Relaxed structures from a DFT study of interstitial H near the interface of SiO2 on Si(111)

They can include metastable forms and reference structures, such as a clean host or a free molecule. Learned potentials proposed many of the starting structures, and made any amorphous part.

A periodic cell (H7O85Si182, net moment 1 μB), relaxed in r2SCAN:
274
Lattice="11.5491 0 0 0 13.3358 0 -0.2515 0.7446 30.4363" pbc="T T T"
Si 7.597 0.199 0.638
Si 9.532 3.625 0.569
Si 11.43 0.288 0.679
Si 1.946 3.456 0.726
Si 0.022 6.901 0.718
Si 3.743 6.931 0.717
Si 1.842 10.28 0.7
Si 5.599 10.337 0.679
Si 9.581 10.267 0.653
Si 3.769 0.393 0.763
Si 5.663 3.6 0.802
Si 7.608 6.853 0.827
Si 7.583 9.169 1.328
Si 7.632 2.461 1.384
Si 11.451 2.51 1.434
Si 1.838 12.524 1.419
Si 1.885 5.72 1.474
Si 9.6 5.812 1.476
Si 11.481 9.14 1.468
Si 3.742 9.154 1.498
Si 5.658 12.525 1.496
Si 9.532 12.477 1.462
Si 5.648 5.819 1.562
Si 3.808 2.503 1.737
Si 7.604 9.162 3.734
Si 7.63 2.474 3.775
Si 11.46 2.497 3.811
Si 1.859 5.778 3.838
Si 9.573 5.809 3.831
Si 11.462 9.148 3.82
Si 3.759 9.155 3.845
Si 1.835 12.503 3.796
Si 5.676 12.502 3.849
Si 9.534 12.485 3.817
Si 5.671 5.825 3.896
Si 3.778 2.491 4.028
Si 9.54 1.373 4.601
Si 7.626 4.701 4.588
Si 11.475 4.699 4.64
Si 1.832 8.022 4.593
Si 9.52 8.049 4.582
Si 5.697 8.063 4.614
Si 3.745 11.385 4.62
Si 7.606 11.367 4.589
Si 11.463 11.378 4.596
Si 1.811 1.366 4.651
Si 5.727 1.37 4.665
Si 3.763 4.723 4.715
Si 1.831 8.037 6.947
Si 1.819 1.365 7.01
Si 5.712 1.367 7.009
Si 9.538 1.375 6.965
Si 3.763 4.718 7.043
Si 7.624 4.711 6.951
Si 11.47 4.708 6.989
Si 9.529 8.048 6.956
Si 5.695 8.059 6.973
Si 3.754 11.382 6.983
Si 7.616 11.367 6.955
Si 11.458 11.38 6.958
Si 9.536 3.598 7.75
Si 1.821 10.256 7.743
Si 7.627 0.245 7.767
Si 3.763 0.268 7.781
Si 11.44 0.253 7.785
Si 1.831 3.593 7.788
Si 5.708 3.6 7.758
Si 7.609 6.934 7.759
Si 11.458 6.939 7.751
Si 3.755 6.953 7.756
Si 5.686 10.277 7.763
Si 9.538 10.267 7.76
Si 7.619 0.246 10.12
Si 3.765 0.269 10.149
Si 11.437 0.254 10.147
Si 1.833 3.597 10.138
Si 5.713 3.601 10.102
Si 9.537 3.605 10.101
Si -0.08 6.942 10.113
Si 3.746 6.946 10.099
Si 7.608 6.941 10.127
Si 1.817 10.252 10.099
Si 5.691 10.274 10.122
Si 9.544 10.274 10.13
Si 3.783 2.518 10.892
Si 7.629 2.47 10.887
Si 11.441 2.489 10.902
Si 1.838 5.821 10.918
Si 5.657 5.824 10.87
Si 9.545 5.832 10.883
Si 11.45 9.149 10.943
Si 3.75 9.164 10.876
Si 7.62 9.17 10.914
Si 1.823 12.467 10.886
Si 5.694 12.487 10.932
Si 9.513 12.484 10.968
Si 3.799 2.544 13.24
Si 7.64 2.482 13.236
Si 5.609 5.836 13.216
Si 9.545 5.833 13.232
Si 3.743 9.168 13.218
Si 1.816 12.454 13.234
Si -0.103 2.494 13.251
Si 1.835 5.82 13.286
Si -0.107 9.144 13.323
Si 7.629 9.175 13.278
Si 5.696 12.487 13.3
Si 9.488 12.502 13.346
Si 1.868 1.377 13.856
Si 7.565 4.745 13.86
Si 5.675 8.062 13.941
Si 5.702 1.403 14.019
Si 3.752 11.368 14.029
Si -0.098 4.705 14.061
Si 1.855 8.041 14.062
Si 9.505 8.017 14.12
Si 11.416 11.383 14.077
Si 9.549 1.408 14.15
Si 3.737 4.734 14.178
Si 7.581 11.359 14.195
H 9.006 3.814 15.515
Si 1.93 1.34 16.141
Si 7.759 4.609 16.193
Si 5.721 8.014 16.258
Si 5.723 1.385 16.363
Si -0.021 4.707 16.417
Si 1.905 8.033 16.42
Si 3.754 11.33 16.378
Si 11.388 11.364 16.438
Si 9.605 1.416 16.549
Si 9.514 7.945 16.514
Si 3.811 4.725 16.626
Si 7.563 11.324 16.622
Si 3.802 13.571 17.043
Si 5.851 3.606 17.14
Si 7.511 6.768 17.125
Si 1.781 10.272 17.111
Si 0.067 13.623 17.093
Si 1.84 3.451 17.167
Si -0.015 6.93 17.194
Si 7.616 13.634 17.197
Si 3.881 7.038 17.316
Si 5.58 10.135 17.276
Si 9.508 10.155 17.312
Si 9.661 3.658 17.392
H 3.758 13.61 18.523
O 0.543 0.465 18.674
O 1.557 2.999 18.748
O 6.197 3.847 18.745
O 6.975 6.428 18.672
O 1.666 10.322 18.746
O 7.417 0.535 18.821
O 4.165 7.427 18.921
O 5.269 9.836 18.892
O 9.897 3.855 19.029
O 9.578 9.917 18.958
Si 0.191 6.841 19.526
Si 1.206 1.644 19.57
Si 6.617 5.147 19.63
H 1.241 5.859 19.883
Si 4.563 8.716 19.862
O 10.285 6.297 20.091
O 0.624 8.304 20.14
O 8.018 11.669 20.06
Si 1.641 9.577 20.171
Si 8.045 13.276 20.171
O 2.544 1.089 20.285
Si 9.585 4.833 20.295
Si 8.934 10.376 20.369
O 9.546 13.82 20.366
O 7.977 4.887 20.46
O 3.169 9.191 20.532
O 5.358 5.365 20.64
O 0.139 1.942 20.743
O 5.563 8.474 21.137
O 8.017 9.243 21.059
O 1.156 10.667 21.252
O 10.086 10.738 21.419
O 7.21 13.74 21.439
Si 10.652 0.922 21.454
O 4.786 1.382 21.541
Si 3.188 1.458 21.71
O 10.157 4.246 21.666
O -0.129 12.926 21.945
Si 6.737 9.157 22.049
Si -0.094 11.313 22.027
O 2.745 2.956 22.154
Si 5.221 5.506 22.25
Si 6.036 0.857 22.406
O 1.404 6.758 22.57
O 6.321 10.627 22.59
O 10.033 1.799 22.676
O 6.665 6.097 22.655
O 3.962 6.43 22.725
H 0.603 7.134 22.939
O 2.673 13.766 22.86
Si 10.469 3.349 22.956
O 5.15 4.095 23.039
O 0.468 3.41 23.311
O 5.555 12.97 23.318
O 6.618 1.989 23.384
O 7.123 8.404 23.453
Si 2.038 3.38 23.557
Si 2.584 6.327 23.598
O 0.001 10.864 23.562
Si 6.043 11.554 23.882
Si 7.043 6.884 23.999
Si 6.008 3.27 24.128
O 2.511 4.801 24.099
O 9.746 3.976 24.243
Si 2.301 0.695 24.424
O 8.442 6.319 24.623
O 2.406 2.282 24.685
O 0.773 13.61 24.684
O 7.237 4.059 24.782
O 4.833 11.013 24.8
O 7.343 11.746 24.844
O 2.306 10.866 24.933
H 9.881 13.075 24.855
O 5.806 6.6 25.033
O 2.39 7.166 24.982
Si 0.722 10.587 24.968
Si 8.648 4.761 25.093
O 5.034 2.861 25.349
O 0.577 9.024 25.293
O 3.332 13.223 25.368
Si 3.559 11.633 25.58
Si 11.121 13.067 25.627
Si 1.485 7.941 26.076
O 0.033 11.56 26.062
Si 7.549 11.976 26.437
Si 5.742 6.266 26.624
O 9.035 4.678 26.659
O 7.528 13.545 26.823
Si 5.092 3.254 26.916
O 0.365 7.128 26.949
O 8.953 11.297 26.88
O 10.934 13.989 26.93
O 5.813 4.705 27.027
O 7.044 7.044 27.137
O 2.491 8.601 27.165
O 3.766 11.408 27.171
O 4.368 6.795 27.256
O 6.375 11.252 27.252
O 3.632 3.325 27.578
O 5.912 2.12 27.71
O 8.48 2.41 27.836
O 10.92 3.174 27.796
O 10.646 9.375 27.784
O 1.554 1.785 27.897
Si 9.402 3.72 27.911
Si 7.298 1.343 27.953
Si -0.046 1.677 28.026
Si 3.77 8.079 28.011
O 4.916 9.212 28.043
Si 5.032 10.821 27.997
O 9.48 7.053 28.072
Si 10.921 7.785 28.059
Si 9.324 10.276 28.077
O 8.083 9.241 28.249
Si 7.981 7.628 28.28
Si 2.681 2.639 28.677
O 9.214 4.448 29.347
O 9.481 11.12 29.443
O 7.294 14.042 29.437
O 11.077 1.093 29.471
O 0.02 7.607 29.522
O 3.363 7.674 29.51
O 5.077 11.363 29.508
O 3.504 1.577 29.598
O 1.976 3.815 29.566
H 1.604 10.982 29.643
O 7.283 7.211 29.66
H 5.247 4.361 29.756

A periodic cell (H7O85Si182, net moment 1 μB), relaxed in r2SCAN:
274
Lattice="11.5491 0 0 0 13.3358 0 -0.2515 0.7446 30.4363" pbc="T T T"
Si 7.609 0.187 0.641
Si 9.541 3.614 0.565
Si 11.437 0.276 0.681
Si 1.956 3.441 0.725
Si 0.03 6.887 0.72
Si 3.752 6.922 0.728
Si 1.854 10.262 0.705
Si 5.608 10.323 0.681
Si 9.588 10.252 0.662
Si 3.778 0.377 0.759
Si 5.675 3.586 0.802
Si 7.616 6.841 0.838
Si 7.591 9.155 1.338
Si 7.644 2.448 1.386
Si 11.461 2.497 1.433
Si 1.848 12.508 1.416
Si 1.895 5.705 1.475
Si 9.609 5.795 1.477
Si 3.754 9.141 1.511
Si 11.492 9.124 1.473
Si 5.669 12.512 1.495
Si 9.542 12.462 1.468
Si 5.657 5.803 1.568
Si 3.82 2.487 1.734
Si 7.619 9.14 3.742
Si 7.646 2.453 3.777
Si 11.475 2.477 3.811
Si 1.875 5.756 3.84
Si 9.589 5.783 3.829
Si 11.481 9.122 3.826
Si 1.851 12.48 3.795
Si 5.691 12.481 3.849
Si 9.55 12.463 3.822
Si 5.686 5.802 3.9
Si 3.777 9.134 3.857
Si 3.795 2.47 4.025
Si 1.829 1.344 4.648
Si 9.557 1.351 4.602
Si 7.643 4.678 4.59
Si 11.491 4.676 4.642
Si 1.852 7.996 4.605
Si 5.714 8.039 4.624
Si 9.537 8.02 4.581
Si 7.621 11.345 4.592
Si 3.761 11.365 4.624
Si 11.481 11.354 4.597
Si 5.743 1.348 4.664
Si 3.78 4.7 4.718
Si 1.841 1.337 7.006
Si 5.732 1.34 7.008
Si 9.559 1.347 6.966
Si -0.057 4.679 6.991
Si 3.787 4.69 7.046
Si 7.646 4.682 6.953
Si 1.861 8.003 6.962
Si 5.718 8.028 6.983
Si 9.551 8.008 6.951
Si 7.634 11.337 6.956
Si 11.48 11.347 6.957
Si 3.774 11.355 6.987
Si 1.844 10.225 7.748
Si 9.559 10.225 7.742
Si 3.784 0.241 7.781
Si 7.647 0.217 7.763
Si 11.464 0.222 7.778
Si 1.854 3.565 7.787
Si 5.732 3.571 7.761
Si 9.558 3.57 7.752
Si 3.788 6.918 7.78
Si 7.632 6.901 7.768
Si 11.482 6.907 7.758
Si 5.707 10.248 7.769
Si 1.862 3.567 10.134
Si 5.743 3.569 10.106
Si 9.564 3.573 10.104
Si -0.05 6.903 10.121
Si 3.793 6.903 10.13
Si 7.636 6.901 10.137
Si 1.842 10.216 10.105
Si 5.714 10.242 10.129
Si 9.567 10.216 10.103
Si 7.642 13.55 10.114
Si -0.085 13.553 10.136
Si 3.789 13.575 10.149
Si 7.657 2.437 10.889
Si -0.077 2.454 10.891
Si 3.811 2.489 10.89
Si 1.872 5.787 10.927
Si 5.707 5.776 10.921
Si 9.575 5.797 10.896
Si -0.076 9.11 10.945
Si 3.775 9.128 10.886
Si 7.642 9.132 10.915
Si 1.849 12.433 10.883
Si 9.538 12.423 10.914
Si 5.717 12.458 10.932
Si -0.072 2.447 13.236
Si 7.683 2.421 13.239
Si 3.83 2.519 13.237
Si 9.597 5.798 13.248
Si 3.772 9.121 13.229
Si 1.844 12.417 13.23
Si 1.885 5.779 13.295
Si 5.711 5.755 13.286
Si -0.082 9.095 13.326
Si 7.647 9.128 13.28
Si 9.512 12.382 13.27
Si 5.718 12.461 13.299
Si 1.902 1.345 13.846
Si 9.587 1.266 14.033
Si 5.725 1.379 14.022
Si 7.69 4.654 13.97
Si 5.705 8.007 13.956
Si 3.781 11.332 14.026
Si -0.052 4.665 14.062
Si 1.876 8.001 14.072
Si 9.523 7.984 14.138
Si -0.103 11.334 14.062
Si 3.786 4.701 14.199
Si 7.595 11.315 14.179
H 9.615 2.84 15.575
Si 1.96 1.367 16.131
Si 7.736 4.65 16.291
Si 5.707 8.046 16.274
Si 5.713 1.433 16.366
Si -0.014 4.709 16.417
Si 1.879 8.048 16.432
Si 3.756 11.348 16.372
Si 11.377 11.389 16.421
Si 9.616 1.46 16.464
Si 9.489 7.947 16.536
Si 7.575 11.348 16.604
Si 3.798 4.748 16.653
Si 3.812 13.586 17.044
Si 0.086 13.662 17.046
Si 1.774 10.302 17.101
Si 7.612 13.677 17.148
Si 1.842 3.471 17.173
Si 5.828 3.657 17.189
Si 7.46 6.792 17.173
Si -0.035 6.933 17.215
Si 3.86 7.073 17.327
Si 5.58 10.168 17.277
Si 9.509 10.17 17.311
Si 9.641 3.707 17.373
H 3.76 13.618 18.525
O 0.508 0.503 18.641
O 6.925 6.487 18.731
O 1.673 10.365 18.735
O 7.457 0.568 18.775
O 1.56 3.013 18.751
O 6.187 3.883 18.797
O 4.141 7.469 18.932
O 5.276 9.867 18.894
O 9.81 4.046 18.987
O 9.578 9.942 18.959
Si 1.181 1.66 19.56
Si 0.163 6.89 19.558
Si 6.579 5.195 19.679
H 1.186 5.89 19.942
Si 4.558 8.756 19.867
O 7.995 11.686 20.036
O 10.245 6.406 20.149
O 0.628 8.356 20.134
Si 8.037 13.293 20.139
Si 1.642 9.63 20.165
O 2.501 1.077 20.287
Si 9.538 4.94 20.316
Si 8.924 10.404 20.365
O 9.541 13.814 20.359
O 7.935 4.965 20.528
O 3.169 9.251 20.536
O 0.106 1.966 20.722
O 5.305 5.393 20.673
O 5.555 8.507 21.142
O 8.014 9.272 21.065
O 1.143 10.726 21.233
Si 10.627 0.948 21.449
O 10.071 10.788 21.415
O 7.179 13.773 21.384
O 4.756 1.39 21.524
O 10.161 4.285 21.636
Si 3.159 1.462 21.704
Si -0.106 11.353 22.026
O -0.145 12.968 21.97
O 2.717 2.964 22.137
Si 6.731 9.188 22.052
Si 5.178 5.539 22.281
Si 6.026 0.89 22.375
O 9.981 1.839 22.646
O 1.364 6.837 22.596
O 6.318 10.661 22.587
O 6.625 6.127 22.676
O 3.924 6.473 22.742
Si 10.441 3.382 22.929
O 2.661 13.778 22.868
H 0.581 7.24 22.976
O 5.1 4.135 23.082
O 6.614 2.046 23.321
O 0.437 3.391 23.297
O 5.579 13.015 23.32
Si 2.008 3.393 23.538
O 7.111 8.435 23.458
Si 2.543 6.363 23.605
O 0.004 10.876 23.554
Si 6.046 11.589 23.879
Si 7.018 6.917 24.013
Si 5.996 3.288 24.124
O 2.45 4.827 24.068
O 9.726 4.024 24.212
Si 2.292 0.721 24.43
O 8.416 6.348 24.636
O 2.399 2.311 24.674
O 0.764 13.638 24.696
O 7.223 4.08 24.781
O 4.829 11.056 24.792
O 7.346 11.757 24.845
H 9.873 13.088 24.85
O 2.304 10.888 24.937
O 5.784 6.639 25.049
O 2.381 7.174 25.007
Si 0.72 10.603 24.964
Si 8.632 4.787 25.088
O 5.052 2.823 25.349
O 0.575 9.04 25.296
O 3.32 13.251 25.379
Si 3.554 11.661 25.582
Si 11.11 13.08 25.627
Si 1.472 7.956 26.089
O 0.024 11.573 26.055
Si 7.547 11.98 26.439
O 9.039 4.681 26.649
Si 5.721 6.269 26.632
O 7.523 13.549 26.824
Si 5.09 3.24 26.912
O 0.349 7.135 26.947
O 8.949 11.3 26.888
O 10.914 13.991 26.936
O 5.787 4.702 27.01
O 7.031 7.027 27.156
O 2.473 8.61 27.186
O 6.372 11.254 27.249
O 3.767 11.423 27.171
O 4.349 6.793 27.272
O 3.625 3.3 27.565
O 5.915 2.126 27.728
O 8.482 2.414 27.824
O 10.922 3.175 27.796
O 10.637 9.374 27.791
O 1.548 1.769 27.9
Si 9.404 3.723 27.903
Si 7.303 1.345 27.956
Si -0.053 1.675 28.03
Si 3.759 8.085 28.02
O 4.908 9.214 28.028
Si 5.029 10.823 27.994
O 9.471 7.051 28.079
Si 10.911 7.784 28.066
Si 9.315 10.273 28.081
O 8.072 9.237 28.244
Si 7.972 7.625 28.287
Si 2.681 2.62 28.674
O 9.215 4.445 29.343
O 7.313 14.041 29.438
O 11.071 1.091 29.475
O 0.019 7.599 29.523
O 3.366 7.686 29.523
O 9.474 11.109 29.452
O 5.08 11.349 29.511
O 3.506 1.558 29.593
O 1.985 3.8 29.564
H 1.622 10.955 29.648
O 7.282 7.211 29.671
H 5.262 4.348 29.756

A periodic cell (H7O85Si182, net moment 1 μB), relaxed in r2SCAN:
274
Lattice="11.5491 0 0 0 13.3358 0 -0.2515 0.7446 30.4363" pbc="T T T"
Si 9.532 3.622 0.548
Si 7.606 0.198 0.628
Si 11.43 0.28 0.675
Si 1.944 3.447 0.72
Si 0.021 6.896 0.712
Si 3.741 6.932 0.721
Si 1.847 10.27 0.699
Si 5.602 10.329 0.689
Si 9.583 10.259 0.66
Si 3.772 0.384 0.757
Si 5.664 3.595 0.792
Si 7.608 6.849 0.825
Si 7.586 9.162 1.332
Si 7.635 2.459 1.373
Si 11.448 2.504 1.423
Si 1.841 12.515 1.411
Si 1.884 5.714 1.463
Si 9.601 5.803 1.462
Si 3.744 9.149 1.509
Si 11.486 9.132 1.469
Si 5.666 12.523 1.487
Si 9.534 12.47 1.462
Si 5.649 5.814 1.552
Si 3.81 2.495 1.726
Si 7.612 9.152 3.734
Si 7.637 2.467 3.765
Si 11.464 2.489 3.8
Si 1.862 5.772 3.824
Si 9.579 5.796 3.815
Si 11.472 9.136 3.82
Si 1.842 12.493 3.788
Si 5.684 12.496 3.84
Si 9.541 12.476 3.815
Si 5.679 5.82 3.882
Si 3.766 9.148 3.853
Si 3.784 2.485 4.016
Si 1.819 1.358 4.636
Si 9.546 1.366 4.592
Si 7.632 4.694 4.575
Si 11.481 4.691 4.627
Si 1.842 8.01 4.597
Si 9.528 8.032 4.571
Si 5.705 8.054 4.613
Si 3.754 11.38 4.617
Si 7.612 11.358 4.582
Si 11.471 11.368 4.588
Si 5.734 1.363 4.653
Si 3.769 4.721 4.689
Si 7.633 4.703 6.937
Si 9.542 8.025 6.941
Si 7.624 11.353 6.945
Si 11.47 11.364 6.947
Si 1.831 1.355 6.993
Si 5.721 1.358 6.996
Si 9.547 1.365 6.954
Si 3.773 4.718 7.008
Si 11.483 4.699 6.975
Si 1.85 8.021 6.953
Si 5.708 8.047 6.972
Si 3.765 11.374 6.979
Si 5.707 3.598 7.725
Si 9.547 3.591 7.73
Si 11.473 6.925 7.747
Si 1.834 10.243 7.737
Si 9.548 10.242 7.731
Si 7.635 0.233 7.75
Si 11.453 0.239 7.766
Si 3.774 0.259 7.773
Si 1.854 3.588 7.754
Si 3.778 6.938 7.766
Si 7.621 6.921 7.758
Si 5.697 10.266 7.76
Si 3.776 0.258 10.142
Si 1.869 3.597 10.095
Si 5.706 3.601 10.061
Si 9.55 3.598 10.077
Si -0.058 6.926 10.11
Si 3.783 6.927 10.117
Si 7.623 6.924 10.129
Si 1.83 10.235 10.094
Si 9.553 10.236 10.091
Si 5.703 10.262 10.12
Si 7.628 13.569 10.1
Si 11.453 13.573 10.123
Si -0.07 2.49 10.829
Si 7.616 2.475 10.816
Si 3.798 2.506 10.887
Si 1.866 5.808 10.911
Si 5.692 5.796 10.907
Si 9.564 5.819 10.874
Si -0.088 9.133 10.937
Si 3.765 9.15 10.877
Si 7.631 9.155 10.912
Si 9.525 12.443 10.907
Si 1.836 12.451 10.871
Si 5.707 12.477 10.924
Si 7.614 2.48 13.144
Si -0.04 2.503 13.157
Si 3.818 2.529 13.245
Si 9.588 5.822 13.224
Si 3.762 9.142 13.22
Si 1.833 12.431 13.219
Si 1.882 5.802 13.281
Si 5.696 5.781 13.275
Si -0.096 9.124 13.321
Si 7.639 9.161 13.282
Si 9.503 12.419 13.264
Si 5.709 12.477 13.294
Si 9.56 1.364 13.732
Si 1.88 1.352 13.84
Si 7.678 4.683 13.941
Si 5.725 1.389 14.026
Si -0.056 4.694 14.034
Si 5.695 8.031 13.952
Si 3.77 11.349 14.021
Si 1.865 8.023 14.064
Si 9.514 8.002 14.125
Si -0.114 11.365 14.071
Si 3.777 4.715 14.198
Si 7.586 11.351 14.199
H 9.566 1.453 15.383
Si 1.898 1.334 16.125
Si 7.721 4.63 16.261
Si 5.693 8.029 16.27
Si 5.726 1.418 16.377
Si -0.01 4.696 16.39
Si 1.875 8.032 16.426
Si 3.749 11.344 16.368
Si 11.364 11.353 16.433
Si 9.478 7.931 16.519
Si 7.556 11.335 16.633
Si 3.787 4.726 16.655
Si 3.792 13.59 17.022
Si 9.611 1.387 17.087
Si 1.774 10.282 17.094
Si 1.828 3.434 17.16
Si 5.823 3.641 17.185
Si 7.455 6.774 17.152
Si -0.048 6.92 17.203
Si 0.095 13.579 17.175
Si 9.638 3.71 17.349
Si 3.85 7.051 17.328
Si 5.565 10.149 17.279
Si 9.487 10.139 17.321
Si 7.549 13.625 17.317
H 3.741 13.631 18.502
O 1.547 2.952 18.731
O 6.932 6.468 18.714
O 1.683 10.359 18.728
O 0.723 13.668 18.71
O 6.203 3.87 18.79
O 9.788 4.126 18.938
O 4.132 7.453 18.931
O 5.263 9.85 18.896
O 7.187 13.771 18.931
O 9.547 9.882 18.965
Si 1.251 1.598 19.576
Si 0.149 6.902 19.55
Si 6.584 5.185 19.673
H 1.163 5.893 19.936
Si 4.545 8.74 19.868
O 0.62 8.364 20.125
O 8.01 11.629 20.098
O 10.228 6.444 20.156
Si 1.641 9.632 20.16
Si 7.972 13.23 20.224
O 9.469 0.498 20.315
O 2.591 1.123 20.328
Si 9.535 4.97 20.297
Si 8.924 10.333 20.389
O 7.935 4.967 20.537
O 3.16 9.236 20.539
O 0.107 1.903 20.673
O 5.309 5.381 20.665
O 7.997 9.221 21.099
O 5.534 8.495 21.15
O 1.153 10.736 21.227
Si 10.588 0.93 21.401
O 10.092 10.683 21.423
O 4.816 1.397 21.598
O 10.2 4.279 21.578
O 7.228 13.663 21.557
Si 3.217 1.483 21.757
O 11.325 12.935 21.938
Si -0.115 11.325 22.019
Si 6.701 9.175 22.072
O 2.76 2.977 22.194
Si 5.186 5.52 22.275
Si 6.048 0.857 22.479
O 9.972 1.847 22.595
O 1.361 6.796 22.594
O 6.287 10.656 22.595
O 6.621 6.137 22.672
O 3.917 6.429 22.744
Si 10.446 3.383 22.885
O 2.677 13.786 22.891
H 0.573 7.196 22.968
O 5.146 4.109 23.065
O 0.439 3.375 23.276
O 6.646 2.012 23.418
O 5.531 12.998 23.408
O 7.063 8.44 23.491
Si 2.002 3.385 23.574
Si 2.54 6.341 23.614
O 0.012 10.876 23.551
Si 6.023 11.557 23.91
Si 7.002 6.912 24.021
O 9.713 4.044 24.15
O 2.435 4.817 24.117
Si 6.011 3.289 24.151
Si 2.28 0.708 24.449
O 8.412 6.359 24.628
O 2.364 2.297 24.714
O 0.751 13.61 24.68
O 7.229 4.089 24.812
O 4.815 11.013 24.83
H 9.857 13.083 24.847
O 7.336 11.724 24.857
O 2.382 7.181 24.998
Si 0.71 10.594 24.967
O 2.293 10.873 24.954
Si 8.647 4.797 25.07
O 5.771 6.604 25.052
O 0.561 9.03 25.291
O 5.03 2.862 25.359
O 3.303 13.233 25.4
Si 3.541 11.643 25.604
Si 11.096 13.069 25.621
Si 1.47 7.955 26.083
O 0.005 11.561 26.054
Si 7.541 11.98 26.445
O 9.087 4.691 26.622
Si 5.719 6.264 26.641
O 7.52 13.554 26.81
Si 5.081 3.251 26.928
O 0.351 7.132 26.946
O 8.946 11.309 26.893
O 10.913 13.986 26.926
O 5.795 4.704 27.048
O 7.029 7.039 27.142
O 2.473 8.614 27.174
O 3.752 11.418 27.195
O 4.347 6.793 27.276
O 6.366 11.269 27.268
O 3.615 3.315 27.575
O 5.899 2.116 27.724
O 8.463 2.436 27.784
O 10.921 3.165 27.794
O 10.636 9.377 27.782
Si 7.299 1.354 27.94
O 1.545 1.762 27.897
Si 9.409 3.728 27.884
Si -0.055 1.666 28.025
Si 3.755 8.09 28.015
O 4.91 9.214 28.029
Si 5.024 10.823 28.006
O 9.467 7.056 28.07
Si 10.909 7.787 28.057
Si 9.316 10.278 28.08
O 8.071 9.244 28.241
Si 7.969 7.632 28.277
Si 2.67 2.623 28.674
O 9.21 4.447 29.325
O 7.328 0.721 29.425
O 11.064 1.081 29.468
O 0.013 7.607 29.516
O 3.351 7.698 29.517
O 9.478 11.111 29.451
O 5.07 11.349 29.521
O 3.5 1.564 29.591
O 1.965 3.799 29.561
H 1.615 10.964 29.643
H 5.248 4.357 29.747
O 7.275 7.216 29.658
